DFT results

Cd6SnSb in P4/mmm was studied in r²SCAN, where its formation energy equals 0.1 eV/atom.
Within SevenNet-l3i5 (machine-learned potential), TaNbWSe5S in Cm, no. 8 (remark: doubtful: it includes the strain energy of another functional's geometry) is found to have a formation energy of -0.8 eV/atom.
Within PET-OMat-S (machine-learned potential), ordered GaP0.5Sb0.5 in R-3m, no. 166 is found to have a formation energy of 0.0 eV/atom.
Within MACE-MPA-0 (machine-learned potential), rock-salt InP in Fm-3m, no. 225 is found to have a formation energy of 0.0 eV/atom. Experiment gives InP (F-43m) a formation enthalpy of -88.7 kJ/mol (298 K).
Within MACE-MPA-0 (machine-learned potential), GeSi2O6 in C222, no. 21 is found to have a formation energy of -2.6 eV/atom.
CoB in Pnma, no. 62 was studied in LDA, where its formation energy equals -0.5 eV/atom.
In2Al3As2P3 in Cm was studied in r²SCAN (remark: doubtful: it includes the strain energy of another functional's geometry), where its formation energy equals -0.6 eV/atom.
YSc4N5 in I4/m, no. 87 was studied in LDA (remark: doubtful: it includes the strain energy of another functional's geometry), where its formation energy equals -2.3 eV/atom.
Within GGA-PBEsol, Sb3Al3P2As4 in Cm is found to have a formation energy of -0.1 eV/atom.
YMnAl in P4/nmm, no. 129 was studied in LDA (remark: doubtful: it includes the strain energy of another functional's geometry), where its formation energy equals -0.1 eV/atom.
Within rev-vdW-DF2, Sn2Ge6SeS7 in Cm is found to have a formation energy of -0.4 eV/atom.
Within PBE+D3(BJ), Ti2N2FBr in Pmm2, no. 25 is found to have a formation energy of -1.8 eV/atom.
Within MACE-MPA-0 (machine-learned potential), CrAsBr in P3m1, no. 156 (remark: doubtful: it includes the strain energy of another functional's geometry) is found to have a formation energy of -0.2 eV/atom.
Bi2Sb2SeTe5 in Pm, no. 6 was studied in SevenNet-l3i5+D3(BJ) (machine-learned potential), where its formation energy equals -0.2 eV/atom.
Ru3Ga in P63/mmc, no. 194 was studied in PET-OMAD-S (machine-learned potential), where its formation energy equals 0.0 eV/atom.
Within MACE-MPA-0 (machine-learned potential), CoPdNi in P3m1, no. 156 is found to have a formation energy of 0.1 eV/atom.